Computed values

tetragonal Co-Pt-Ga compound Co4PtGa5 [P4/mmm, #123]; r²SCAN; average net Bader charge per Co atom -0.31 e; average net Bader charge per Pt atom -0.86 e; average net Bader charge per Ga atom 0.42 e
orthorhombic Pt-Au-Zn compound PtAuZn2 [Pmmm, #47]; r²SCAN; lightness (L*) 80; CIELAB red-green coordinate a* 2; b* 10; C* (CIELAB color) 11
tetragonal Y-Ti-Ir-Al compound YTiIr2Al [I-4m2, #119]; r²SCAN; formation enthalpy -0.97 eV/atom
orthorhombic La2PdTe (lanthanum palladium telluride) [Cmcm, #63]; r²SCAN+rVV10; lightness (L*) 65; CIELAB red-green coordinate a* -1; b* 3; C* (CIELAB color) 4
trigonal Ta3MnGa2C2 (tantalum manganese gallium carbide) [P3m1, #156]; r²SCAN; manganese site moment 2.91 μB
hexagonal Tm-Co-In compound Tm8CoIn3 [P63mc, #186]; r²SCAN; Tm 5d partial density of states at the Fermi level per eV per Tm atom 0.12; Co 3d partial density of states at the Fermi level per eV per Co atom 0.072; In 5s partial density of states at the Fermi level per eV per In atom 0.004; In 5p partial density of states at the Fermi level per eV per In atom 0.055
hexagonal NaBaSb (sodium barium antimonide) [P-62m, #189]; r²SCAN+rVV10; electron density-of-states effective mass 0.46 m_e; 300 K effective density of conduction-band states NC 7.8e+18 per cm³; energy difference between the first and second conduction bands 0.47 eV; hole effective mass 0.36 m_e; mdh* 0.46 m_e; effective DOS Nv (T = 300 K) 7.9e+18 per cm³
orthorhombic TlClO4 [Pnma, #62]; HSE06; calculated band gap 6.21 eV
Gd2AuAl6Si4 [R-3m]; r²SCAN; average interband ε₂ between 800 and 2500 nm 16
triclinic Na3CoO3 (sodium cobalt oxide) [P-1, #2]; r²SCAN+U; elastic constant C11 90.5 GPa; elastic constant C12 31.2 GPa; elastic constant C13 46.3 GPa; elastic constant C22 99.6 GPa; elastic constant C23 35.0 GPa; elastic constant C33 96.6 GPa
orthorhombic CuLiP3O9 [P212121, #19]; r²SCAN+U; formation enthalpy -2.26 eV/atom
GdBiO2S [P3m1]; r²SCAN; magnetic moment 0.00 Bohr magnetons per atom
cubic Nb-Cr compound NbCr [Pm-3m, #221]; r²SCAN; elastic constant C11 318 GPa; elastic constant C12 109 GPa; elastic constant C44 36.6 GPa
monoclinic Cu2GeS3; r²SCAN; electron effective mass m* 0.16 m_e
VMoIrPt [Pmmm]; r²SCAN; lightness (L*) 84; CIELAB red-green coordinate a* 0.00; b* 1; C* (CIELAB color) 1
YSi2 [C2/m]; r²SCAN; modulus of rigidity (G) 60.7 GPa; Young's modulus E 150 GPa; Poisson ratio (ν) 0.23; crystal density 4.06 g/cm^3; bulk modulus (K) 91.7 GPa; universal anisotropy index A^U 0.53 [expt.: YSi2 (phase not stated): density = 4.39 g/cm³]